With PET-MAD-S 1.6 (machine-learned potential), we obtain for the (11-20) face of hexagonal TiP (P63/mmc) (5.2 Å film) a surface energy γ of 1.85 J/m^2.

With PBE, we obtain for triclinic ordered Hf0.125Zr0.875O2 (P1) (remark: doubtful: it includes the strain energy of another functional's geometry) a formation energy from the elements of -3.44 eV per atom.